First-principles data

Within r2SCAN + transition-state theory with r2SCAN vibrations, complex of one Si atom on an Ru site and one Ru vacancy in Ru2Si in Pnma (remark: this method missed its lab check on diffusion in compounds; a lower path may exist) is found to have a log₁₀ of the defect's own diffusivity parallel to b (cm²/s, not multiplied by defect concentration) at 300 °C of -14.6.
the Y vacancy on Al/Y-terminated D019 Al3Y(10-10) (bulk-truncated surface, most stable termination) was studied in RPBE + transition-state theory with r2SCAN vibrations (remark: the same calculation in r2SCAN missed its lab check on pure metals' adatoms; a lower path may exist), where its log10 of the defect diffusion coefficient along [001] in cm²/s at 300 °C equals -19.4, its log10 surface mass diffusivity δD [cm³/s], stoichiometric crystal, [001] direction, 100 °C equals -46.1, its log10 surface mass diffusivity δD [cm³/s], stoichiometric crystal, [001] direction, 300 °C equals -32.6 and its log10 surface mass diffusivity δD [cm³/s], stoichiometric crystal, [001] direction, 400 °C equals -28.8.
Within PBEsol + transition-state theory with r2SCAN vibrations, the Ta vacancy on Al/Ta-terminated D022 Al3Ta(112) (non-reconstructed surface) (remark: the same calculation in r2SCAN missed its lab check on pure metals' adatoms) is found to have a log10 of the defect diffusion coefficient along [11-1] in cm²/s at 300 °C of -50.4.
Within PBEsol + transition-state theory with r2SCAN vibrations, interstitial Pd in Pd2Si in P-62m (remark: the same calculation in r2SCAN missed its lab check on diffusion in compounds; the vibrations may not be converged with the k-points; the crystal distorts easily, so it may depend on the cell; may be far off, as the crystal is nearly unstable; an unusually small prefactor, for which the harmonic approximation is untested) is found to have a lg D of the migrating defect in the [001] direction (c axis), D in cm² s⁻¹, 300 °C of -15.6.
a vacancy on the Ir sublattice at the Si-terminated (011) surface of MnP-type IrSi (bulk-truncated surface, most stable termination) was studied in r2SCAN + transition-state theory with r2SCAN vibrations (remark: this method missed its lab check on pure metals' adatoms; the perfect crystal would probably distort at 0 K; a lower path may exist; the crystal distorts easily, so it may depend on the cell), where its log10 D of the defect itself, not weighted by its concentration, in cm²/s at 300 °C across [100] equals -24.4.
A native Lu interstitial (Lu_i) in Al2Lu in Fd-3m was studied in RPBE + transition-state theory with r2SCAN vibrations (remark: the same calculation in r2SCAN missed its lab check on diffusion in compounds; its lowest form is Lu on Al's site plus Al interstitial; a lower path may exist), where its log10(D_defect / cm² s⁻¹) at 300 °C equals -18.1.
Within RPBE + transition-state theory with r2SCAN vibrations, the Rh adatom on MnP-structured RhSi(001) with Si termination (bulk-truncated surface, most stable termination) (remark: the same calculation in r2SCAN missed its lab check on pure metals' adatoms; its lowest form is Si vacancy plus Si adatom plus Rh adatom; a lower path may exist; may depend on the cell's size; this ideal face wouldn't be stable in equilibrium) is found to have a log10 D of the defect itself, not weighted by its concentration, in cm²/s at 300 °C across [010] of -15.7, a log10 of the surface mass-transport diffusivity δD (cm³/s) at 100 °C across [010], stoichiometric crystal of -35.0, a log10 of the surface mass-transport diffusivity δD (cm³/s) at 300 °C across [010], stoichiometric crystal of -26.4 and a log10 of the surface mass-transport diffusivity δD (cm³/s) at 400 °C across [010], stoichiometric crystal of -24.0.
Within PBEsol + transition-state theory with r2SCAN vibrations, V_Zr-V_Si divacancy in Zr2Si in I4/mcm (remark: the same calculation in r2SCAN missed its lab check on diffusion in compounds; its lowest form is 2 × Si vacancy plus Si on Zr's site) is found to have a lg D of the migrating defect in the [001] direction (c axis), D in cm² s⁻¹, 300 °C of -10.9.
A vacancy on the Re sublattice (V_Re) in Re2Al in I4/mmm was studied in r2SCAN + transition-state theory with an assumed prefactor (remark: this method missed its lab check on diffusion in compounds; the path's top is no true saddle, so the barrier is a little low), where its log10 of the defect diffusivity in the basal plane in cm²/s at 300 °C equals -21.1.
the Mo vacancy on Al/Mo-terminated A15 Mo3Al(100) (bulk-truncated surface, most stable termination) was studied in PBEsol + transition-state theory with r2SCAN vibrations (remark: the same calculation in r2SCAN missed its lab check on pure metals' adatoms; a lower path may exist; this ideal face wouldn't be stable in equilibrium), where its log₁₀ defect diffusivity (cm²/s) at 300 °C along the faster of two perpendicular in-plane axes equals -14.1, its log10 of the surface mass-transport diffusivity δD (cm³/s) at 100 °C along the faster of two perpendicular surface axes of the stoichiometric crystal equals -43.5, its log10 of the surface mass-transport diffusivity δD (cm³/s) at 300 °C along the faster of two perpendicular surface axes of the stoichiometric crystal equals -31.4 and its log10 of the surface mass-transport diffusivity δD (cm³/s) at 400 °C along the faster of two perpendicular surface axes of the stoichiometric crystal equals -28.0.
A vacancy on the Pd sublattice (V_Pd) in Pd2Al3 in P-3m1 was studied in r2SCAN + transition-state theory with r2SCAN vibrations (remark: this method missed its lab check on diffusion in compounds; a lower path may exist), where its lg D of the migrating defect in the [001] direction (c axis), D in cm² s⁻¹, 300 °C equals -21.7.
Within PBEsol + transition-state theory with r2SCAN vibrations, a vacancy on the Si sublattice (V_Si) in NbSi2 in P6_222 (remark: the same calculation in r2SCAN missed its lab check on diffusion in compounds) is found to have a log10 of the defect diffusivity in the basal plane in cm²/s at 300 °C of -7.2.
V_Mo-V_Si divacancy in Mo3Si in Pm-3n was studied in PBEsol + transition-state theory with r2SCAN vibrations (remark: the same calculation in r2SCAN missed its lab check on diffusion in compounds), where its log10(D_defect / cm² s⁻¹) at 300 °C equals -17.8.
Within PBEsol + transition-state theory with r2SCAN vibrations, the Cu vacancy on fcc Cu(311) (ideal cut) (remark: the same calculation in r2SCAN missed its lab check on pure metals' adatoms) is found to have a log10 of the defect diffusion coefficient along [0-11] in cm²/s at 300 °C of -7.3, a log10 of the surface mass-transport diffusivity δD (cm³/s) at 100 °C along [0-11] of -22.2, a log10 of the surface mass-transport diffusivity δD (cm³/s) at 300 °C along [0-11] of -17.9 and a log10 of the surface mass-transport diffusivity δD (cm³/s) at 400 °C along [0-11] of -16.8.
Within r2SCAN + transition-state theory with r2SCAN vibrations, V_Ta-V_Si divacancy in Ta2Si in I4/mcm (remark: this method missed its lab check on diffusion in compounds) is found to have a lg D of the migrating defect in the [001] direction (c axis), D in cm² s⁻¹, 300 °C of -9.7.
Within r2SCAN + transition-state theory with r2SCAN vibrations, the Li adatom on the Al/Li-terminated L1_2-Al3Li(110) surface (top atoms rearranged into the most stable geometry found in the bulk-terminated surface cell) (remark: this method missed its lab check on pure metals' adatoms; this form of the face wouldn't be stable in equilibrium) is found to have a log10 of the defect diffusion coefficient along [001] in cm²/s at 300 °C of -6.6.
Within PBEsol + transition-state theory with r2SCAN vibrations, the Ni adatom on Ni/Si-terminated fluorite NiSi2(331) (ideal cut, lowest-energy termination) (remark: the same calculation in r2SCAN missed its lab check on pure metals' adatoms; a lower path may exist; this ideal face wouldn't be stable in equilibrium) is found to have a log10 D of the defect itself, not weighted by its concentration, in cm²/s at 300 °C across [-110] of -22.1.
the Au adatom on Al/Au-terminated fluorite AuAl2(110) (non-reconstructed surface) was studied in PBEsol + transition-state theory with r2SCAN vibrations (remark: the same calculation in r2SCAN missed its lab check on pure metals' adatoms; may depend on the cell's size; this ideal face wouldn't be stable in equilibrium), where its log10 of the defect diffusion coefficient along [-110] in cm²/s at 300 °C equals -11.3.
the Al adatom on Al-terminated L12 Al3Sc(110) (bulk-truncated surface, most stable termination) was studied in r2SCAN + transition-state theory with r2SCAN vibrations (remark: this method missed its lab check on pure metals' adatoms), where its log10 D of the defect itself, not weighted by its concentration, in cm²/s at 300 °C across [001] equals -8.3, its log10 of the surface mass-transport diffusivity δD (cm³/s) at 100 °C across [001], stoichiometric crystal equals -22.6, its log10 of the surface mass-transport diffusivity δD (cm³/s) at 300 °C across [001], stoichiometric crystal equals -17.9 and its log10 of the surface mass-transport diffusivity δD (cm³/s) at 400 °C across [001], stoichiometric crystal equals -16.6.
A vacancy on the Al sublattice (V_Al) in Al3Hf in I4/mmm (D0_22 structure) was studied in PBEsol + transition-state theory with r2SCAN vibrations (remark: the same calculation in r2SCAN missed its lab check on diffusion in compounds), where its lg D of the migrating defect in the [001] direction (c axis), D in cm² s⁻¹, 300 °C equals -11.2.
a single Al vacancy on Al3Nb(110) (D0_22 phase, Al termination) (bulk-truncated surface, most stable termination) was studied in r2SCAN + transition-state theory with r2SCAN vibrations (remark: this method missed its lab check on pure metals' adatoms), where its log10 of the defect diffusion coefficient along [-110] in cm²/s at 300 °C equals -9.3, its log10 surface mass diffusivity δD [cm³/s], stoichiometric crystal, [-110] direction, 100 °C equals -39.5, its log10 surface mass diffusivity δD [cm³/s], stoichiometric crystal, [-110] direction, 300 °C equals -29.0 and its log10 surface mass diffusivity δD [cm³/s], stoichiometric crystal, [-110] direction, 400 °C equals -26.1.
the Si vacancy on Ca/Si-terminated CrB-type CaSi(001) (ideal cut) was studied in RPBE + transition-state theory with r2SCAN vibrations (remark: the same calculation in r2SCAN missed its lab check on pure metals' adatoms; may not be converged with the cell's size; this ideal face wouldn't be stable in equilibrium), where its log10 D of the defect itself, not weighted by its concentration, in cm²/s at 300 °C across [100] equals -14.3.
the Si adatom on Rh-terminated Pnma Rh2Si(100) (ideal cut, lowest-energy termination) was studied in RPBE + transition-state theory with r2SCAN vibrations (remark: the same calculation in r2SCAN missed its lab check on pure metals' adatoms), where its log10 of the defect diffusion coefficient along [010] in cm²/s at 300 °C equals -10.3, its log10 surface mass diffusivity δD [cm³/s], stoichiometric crystal, [010] direction, 100 °C equals -41.4, its log10 surface mass diffusivity δD [cm³/s], stoichiometric crystal, [010] direction, 300 °C equals -30.0 and its log10 surface mass diffusivity δD [cm³/s], stoichiometric crystal, [010] direction, 400 °C equals -26.8.
the Zr vacancy on Si-terminated C49 ZrSi2(021) (ideal cut) was studied in r2SCAN + transition-state theory with r2SCAN vibrations (remark: this method missed its lab check on pure metals' adatoms; its lowest form is Si vacancy plus Si on Zr's site; a lower path may exist; a lower form of the defect may exist; may not be converged with the cell's size; another, rearranged cut of this plane is lower; this ideal face wouldn't be stable in equilibrium; an unusually large prefactor, for which the harmonic approximation is untested), where its log10 of the defect diffusion coefficient along [100] in cm²/s at 300 °C equals -25.5, its log10 surface mass diffusivity δD [cm³/s], stoichiometric crystal, [100] direction, 100 °C equals -57.9, its log10 surface mass diffusivity δD [cm³/s], stoichiometric crystal, [100] direction, 300 °C equals -40.3 and its log10 surface mass diffusivity δD [cm³/s], stoichiometric crystal, [100] direction, 400 °C equals -35.5.